Calculations on Sn substituting for Al (site 2 of 2) in D022 VAl3 (I4/mmm) (1 in 27) with DFT (r2SCAN) yield a unit-cell edge length a of 3.765 Å, a length of lattice vector c of 8.264 Å, a mean dopant–neighbour distance over the 12 closest atoms of 2.806 Å and a relative change in volume per atom of 1.408 %. Calculations on a Ca-on-Zr substitution (Ca(Zr)) in WC-type ZrTe (5.56% Ca-doped) with DFT (r2SCAN) yield a unit-cell edge length a of 3.826 Å, a length of lattice vector c of 3.880 Å, a mean dopant–neighbour distance over the 6 closest atoms of 2.992 Å and a relative change in volume per atom of 1.313 %. With DFT (r2SCAN), we obtain for Rh3Pd (I4/mmm) a unit-cell edge length a of 3.827 Å and a length of lattice vector c of 7.672 Å. With hybrid DFT (HSE06), we obtain for cubic BaF2 (Fm-3m) a unit-cell edge length a of 6.207 Å, a density of 4.869 g cm⁻³, an average nearest-neighbor distance of 2.688 Å and an average bond length from Ba to its 8 closest atoms of 2.688 Å. Experimentally, it has a = 6.2 Å (298 K) and a density of 4.88 g/cm³ (fluorite, single crystal, theoretical (X-ray) density). With hybrid DFT (HSE06), we obtain for Mg3BN3 (P63/m) a unit-cell edge length a of 6.020 Å, a length of lattice vector c of 4.470 Å, a density of 2.977 g cm⁻³, an average nearest-neighbor distance of 1.733 Å and a minimum nearest-neighbour distance of 1.496 Å. Measurements on Mg3BN3 (tetragonal, high-pressure phase) find a density of 2.8 g/cm³ (calculated from lattice parameters). Calculations on an Au-on-Ag substitution (Au(Ag)) in MgAg2SiTe4 (I-42m) (substitution level 1/8) with DFT (r2SCAN) yield a unit-cell edge length a of 6.319 Å, a length of lattice vector c of 12.50 Å, a mean dopant–neighbour distance over the 4 closest atoms of 2.736 Å and a relative change in volume per atom of -0.278 %. With DFT (r2SCAN), we obtain for Sb substituting for P in In4NPAs2 (Pm) (1 in 4) a unit-cell edge length a of 6.728 Å, a b of 4.091 Å, a length of lattice vector c of 7.143 Å, a mean dopant–neighbour distance over the 4 closest atoms of 2.736 Å and a relative change in volume per atom of 2.105 %. With hybrid DFT (HSE06), we obtain for N substituting for O (2-fold site) in BaVO3Cl (Pnma) (1 in 24) a unit-cell edge length a of 10.58 Å, a b of 5.266 Å, a length of lattice vector c of 7.430 Å, an average distance from the dopant site to its nearest neighbor of 1.682 Å and a relative change in volume per atom of 0.273 %.